tetragonal PrCoSb2 (praseodymium cobalt antimonide) (space group No. 129); r²SCAN (remark: 4f moments left out); net magnetic moment μ 0.00 μ_B/atom
LaCu3Si2 (space group P6/mmm); r²SCAN (remark: the magnetic order is undecided); net magnetic moment μ 0.03 μ_B/atom
hexagonal Zr-Al compound Zr5Al3 (space group No. 193); r²SCAN+rVV10; net magnetic moment μ 0.00 μ_B/atom
tetragonal Mn13Si3 (manganese silicide) (space group No. 99); r²SCAN (remark: the magnetic order is undecided); net magnetic moment μ 0.00 μ_B/atom
orthorhombic potassium cuprate(III) (KCuO2) (space group No. 63); r²SCAN; net magnetic moment μ 0.00 μ_B/atom
hexagonal Hf2ZnB2 (hafnium zinc boride) (space group No. 187); r²SCAN; net magnetic moment μ 0.00 μ_B/atom
TiO(SO4) (space group Pna21); r²SCAN; net magnetic moment μ 0.00 μ_B/atom
tetragonal ZnK2SiTe4 (space group No. 121); HSE06; net magnetic moment μ 0.00 μ_B/atom
monoclinic Zr6N5 (zirconium nitride) (space group No. 12); r²SCAN; net magnetic moment μ 0.00 μ_B/atom
Pr2CoGa4Si2 (space group I4/mmm); r²SCAN (remark: 4f moments left out); net magnetic moment μ 0.00 μ_B/atom
orthorhombic Y5Se3 (yttrium selenide) (space group No. 62); r²SCAN; net magnetic moment μ 0.00 μ_B/atom
rhombohedral indium gallium zinc oxide (ZnInGaO4) (space group No. 160); HSE06; net magnetic moment μ 0.00 μ_B/atom
monoclinic Sb4Te3S3 (space group No. 8); optB86b-vdW; net magnetic moment μ 0.00 μ_B/atom
AlB2-type Ga2Ca (space group No. 191); r²SCAN; net magnetic moment μ 0.00 μ_B/atom
hexagonal SnCs2Ge3O9 (space group No. 176); HSE06; net magnetic moment μ 0.00 μ_B/atom
monoclinic Tl3UF7 (thallium uranium fluoride) (space group No. 8); r²SCAN+rVV10 (remark: the magnetic order is undecided); net magnetic moment μ 0.18 μ_B/atom
cubic Tl6MgCl8 (thallium magnesium chloride) (space group No. 225); HSEsol; net magnetic moment μ 0.00 μ_B/atom
orthorhombic indium titanate (In2TiO5) (space group No. 62); r²SCAN+rVV10; net magnetic moment μ 0.00 μ_B/atom
double perovskite LiBa2ReO6 (space group Fm-3m); r²SCAN; net magnetic moment μ 0.00 μ_B/atom
triclinic Sr7Mg16NiO24 (strontium magnesium nickel oxide) (space group No. 1); PBE0 (remark: the magnetic order is undecided); net magnetic moment μ 0.04 μ_B/atom
monoclinic EuSbO4 (space group No. 14); r²SCAN+rVV10 (remark: the magnetic order is undecided); net magnetic moment μ 1.00 μ_B/atom
rhombohedral Ac-Rh compound Ac3Rh2 (space group No. 148); r²SCAN; net magnetic moment μ 0.00 μ_B/atom
cubic LiTiCoSi (lithium titanium cobalt silicide) (space group No. 216); r²SCAN; net magnetic moment μ 0.00 μ_B/atom
ScAu (space group Pm-3m); r²SCAN+rVV10; net magnetic moment μ 0.00 μ_B/atom